r2SCAN+rVV10 predicts that amorphous Zn56Ge24W20 oxide (remark: a learned potential made the glass) has a mass density of 5.607 g cm⁻³, a tensile modulus of 65.2 GPa, an average cation CN of 4.49, an average bond length of 1.904 Å and a formation energy per atom (E_form) of -1.83 eV atom⁻¹. r2SCAN+rVV10 predicts that glassy Zn-Si-W-O (cation ratio Zn:Si:W = 58:30:12) (remark: a learned potential made the glass) has a mass density of 4.637 g cm⁻³, a tensile modulus of 73.5 GPa, an average cation CN of 4.30, an average bond length of 1.864 Å and a formation energy per atom (E_form) of -2.20 eV atom⁻¹. r2SCAN+rVV10 gives amorphous Hf70Sc18Al12 oxynitride with 50% N (remark: a learned potential made the glass) a mass density of 8.455 g cm⁻³, a tensile modulus of 162 GPa, an average cation CN of 5.59, an average bond length of 2.110 Å and a formation energy per atom (E_form) of -2.65 eV atom⁻¹. r2SCAN+rVV10 gives glassy Si-La-Al-O (cation ratio Si:La:Al = 52:35:13) (remark: a learned potential made the glass) a mass density of 4.113 g cm⁻³, a tensile modulus of 79.1 GPa, an average cation CN of 5.20, an average bond length of 2.090 Å and a formation energy per atom (E_form) of -3.32 eV atom⁻¹. r2SCAN+rVV10 gives amorphous Si51B39P10 oxide (remark: a learned potential made the glass) a mass density of 2.129 g cm⁻³, a tensile modulus of 44.5 GPa, an average cation CN of 3.65, an average bond length of 1.528 Å and a formation energy per atom (E_form) of -2.73 eV atom⁻¹. a learned potential gives glassy Si₂₉.₃Al₇.₃O₅₀.₇N₁₂.₇ a mass density of 2.509 g cm⁻³, an atomic density (N) of 75.18 atoms/nm³ and an average cation coordination of 4.026. r2SCAN+rVV10 predicts that glassy germanium-silicon-selenium-sulfur (23 at.% Ge, 28 at.% Si, 24 at.% Se and 25 at.% S) (remark: a learned potential made the glass) has a mass density of 3.251 g cm⁻³, a tensile modulus of 29.6 GPa, a mean coordination number ⟨r⟩ of 3.02, an average bond length of 2.318 Å and a formation energy per atom (E_form) of -0.266 eV atom⁻¹. r2SCAN+rVV10 predicts that glassy Si-Zr-B-O (cation ratio Si:Zr:B = 69:24:7) (remark: a learned potential made the glass) has a mass density of 2.796 g cm⁻³, a tensile modulus of 61.7 GPa, an average cation CN of 4.29, an average bond length of 1.738 Å and a formation energy per atom (E_form) of -3.07 eV atom⁻¹. r2SCAN+rVV10 predicts that glassy Si-Zn-O (cation ratio Si:Zn = 61:39) (remark: a learned potential made the glass) has a mass density of 3.183 g cm⁻³, a tensile modulus of 64.0 GPa, an average cation CN of 4.02, an average bond length of 1.762 Å and a formation energy per atom (E_form) of -2.52 eV atom⁻¹. r2SCAN+rVV10 predicts that glassy germanium-arsenic-tellurium (37 at.% Ge, 6 at.% As and 57 at.% Te) (remark: a learned potential made the glass) has a mass density of 5.437 g cm⁻³, a tensile modulus of 24.4 GPa, a mean coordination number ⟨r⟩ of 2.84, an average bond length of 2.682 Å and a formation energy per atom (E_form) of 0.0648 eV atom⁻¹. r2SCAN+rVV10 gives glassy Zn-Si-W-Sn-O (cation ratio Zn:Si:W:Sn = 44:30:20:6) (remark: a learned potential made the glass) a mass density of 4.913 g cm⁻³, a tensile modulus of 66.1 GPa, an average cation CN of 4.49, an average bond length of 1.865 Å and a formation energy per atom (E_form) of -2.22 eV atom⁻¹. r2SCAN+rVV10 predicts that glassy Ti-Al-Nb-O (cation ratio Ti:Al:Nb = 71:20:9) (remark: a learned potential made the glass) has a mass density of 3.919 g cm⁻³, a tensile modulus of 132 GPa, an average cation CN of 5.51, an average bond length of 1.925 Å and a formation energy per atom (E_form) of -3.23 eV atom⁻¹. r2SCAN+rVV10 gives glassy Si₂₇.₂Al₁₂.₅Y₂.₁O₂₂.₁N₃₆.₁ (remark: a learned potential made the glass) a mass density of 3.110 g cm⁻³, a tensile modulus of 182 GPa, an average cation CN of 4.21, an average bond length of 1.806 Å and a formation energy per atom (E_form) of -1.86 eV atom⁻¹. r2SCAN+rVV10 gives glassy germanium-tellurium-selenium (15 at.% Ge, 5 at.% Te and 80 at.% Se) (remark: a learned potential made the glass) a mass density of 4.315 g cm⁻³, a tensile modulus of 13.3 GPa, a mean coordination number ⟨r⟩ of 2.30, an average bond length of 2.390 Å and a formation energy per atom (E_form) of -0.0494 eV atom⁻¹. a learned potential predicts that glassy Al-Mg-Si-Y-O (cation ratio Al:Mg:Si:Y = 40.5:30:21.5:8) has a mass density of 2.996 g cm⁻³, an atomic density (N) of 81.09 atoms/nm³ and an average cation coordination of 4.557. r2SCAN predicts that amorphous iron-cobalt-boron (75 at.% Fe, 5 at.% Co and 20 at.% B) (remark: a learned potential made the glass) has a mass density of 7.386 g cm⁻³, a mean coordination number ⟨r⟩ of 12.2, an average bond length of 2.469 Å and a formation energy per atom (E_form) of 0.0297 eV atom⁻¹. r2SCAN+rVV10 predicts that glassy Ge₂Te₅S₃ (remark: a learned potential made the glass) has a mass density of 4.542 g cm⁻³, a tensile modulus of 19.0 GPa, a mean coordination number ⟨r⟩ of 2.45, an average bond length of 2.500 Å and a formation energy per atom (E_form) of -0.0719 eV atom⁻¹. r2SCAN+rVV10 gives glassy gallium-germanium-sulfur (20 at.% Ga, 18 at.% Ge and 62 at.% S) (remark: a learned potential made the glass) a mass density of 3.141 g cm⁻³, a tensile modulus of 30.4 GPa, a mean coordination number ⟨r⟩ of 2.93, an average bond length of 2.273 Å and a formation energy per atom (E_form) of -0.470 eV atom⁻¹. r2SCAN+rVV10 gives amorphous Si76Al24 oxynitride with 5% N (remark: a learned potential made the glass) a mass density of 2.379 g cm⁻³, a tensile modulus of 84.0 GPa, an average cation CN of 4.03, an average bond length of 1.662 Å and a formation energy per atom (E_form) of -2.88 eV atom⁻¹. a learned potential predicts that glassy La₁₉.₁Si₁₉.₁O₅₁.₉N₉.₉ has a mass density of 4.723 g cm⁻³, an atomic density (N) of 68.46 atoms/nm³ and an average cation coordination of 5.663. r2SCAN+rVV10 predicts that glassy Si-B-P-O (cation ratio Si:B:P = 54:36:10) (remark: a learned potential made the glass) has a mass density of 2.120 g cm⁻³, a tensile modulus of 46.9 GPa, an average cation CN of 3.67, an average bond length of 1.536 Å and a formation energy per atom (E_form) of -2.73 eV atom⁻¹. r2SCAN+rVV10 gives glassy In-Si-W-O (cation ratio In:Si:W = 52:28:20) (remark: a learned potential made the glass) a mass density of 5.604 g cm⁻³, a tensile modulus of 71.3 GPa, an average cation CN of 5.03, an average bond length of 1.972 Å and a formation energy per atom (E_form) of -2.23 eV atom⁻¹. r2SCAN gives amorphous molybdenum-aluminum-boron (61 at.% Mo, 13 at.% Al and 26 at.% B) (remark: a learned potential made the glass) a mass density of 8.123 g cm⁻³, a mean coordination number ⟨r⟩ of 11.8, an average bond length of 2.658 Å and a formation energy per atom (E_form) of -0.0317 eV atom⁻¹. r2SCAN predicts that amorphous Ni40Fe36B24 (remark: a learned potential made the glass) has a mass density of 7.759 g cm⁻³, a mean coordination number ⟨r⟩ of 12.0, an average bond length of 2.404 Å and a formation energy per atom (E_form) of -0.0443 eV atom⁻¹. r2SCAN predicts that amorphous iron-cobalt-nickel-boron (58 at.% Fe, 14 at.% Co, 8 at.% Ni and 20 at.% B) (remark: a learned potential made the glass) has a mass density of 7.608 g cm⁻³, a mean coordination number ⟨r⟩ of 12.2, an average bond length of 2.458 Å and a formation energy per atom (E_form) of 0.00705 eV atom⁻¹. r2SCAN+rVV10 predicts that glassy Si₂₂.₆Al₁₀.₉Y₈.₄O₂₆.₈N₃₁.₄ (remark: a learned potential made the glass) has a mass density of 3.477 g cm⁻³, a tensile modulus of 149 GPa, an average cation CN of 4.50, an average bond length of 1.928 Å and a formation energy per atom (E_form) of -2.14 eV atom⁻¹. r2SCAN gives amorphous Fe62Co20B13Y5 (remark: a learned potential made the glass) a mass density of 7.357 g cm⁻³, a mean coordination number ⟨r⟩ of 12.1, an average bond length of 2.546 Å and a formation energy per atom (E_form) of 0.0415 eV atom⁻¹. r2SCAN+rVV10 predicts that amorphous Ge20As5S45Te30 (remark: a learned potential made the glass) has a mass density of 3.841 g cm⁻³, a tensile modulus of 17.0 GPa, a mean coordination number ⟨r⟩ of 2.48, an average bond length of 2.392 Å and a formation energy per atom (E_form) of -0.131 eV atom⁻¹. r2SCAN+rVV10 gives glassy Si₂₀B₁₉.₂O₄₅N₁₅.₈ (remark: a learned potential made the glass) a mass density of 2.129 g cm⁻³, a tensile modulus of 63.8 GPa, an average cation CN of 3.46, an average bond length of 1.549 Å and a formation energy per atom (E_form) of -2.22 eV atom⁻¹. r2SCAN+rVV10 gives glassy Si-Zn-Al-O (cation ratio Si:Zn:Al = 62:22:16) (remark: a learned potential made the glass) a mass density of 2.863 g cm⁻³, a tensile modulus of 72.6 GPa, an average cation CN of 4.03, an average bond length of 1.725 Å and a formation energy per atom (E_form) of -2.76 eV atom⁻¹. r2SCAN+rVV10 gives glassy germanium-tellurium-selenium (26 at.% Ge, 29 at.% Te and 45 at.% Se) (remark: a learned potential made the glass) a mass density of 4.685 g cm⁻³, a tensile modulus of 16.1 GPa, a mean coordination number ⟨r⟩ of 2.55, an average bond length of 2.488 Å and a formation energy per atom (E_form) of -0.0953 eV atom⁻¹. r2SCAN+rVV10 gives amorphous Ge20Sb5Se50Te25 (remark: a learned potential made the glass) a mass density of 4.712 g cm⁻³, a tensile modulus of 16.3 GPa, a mean coordination number ⟨r⟩ of 2.50, an average bond length of 2.501 Å and a formation energy per atom (E_form) of -0.104 eV atom⁻¹.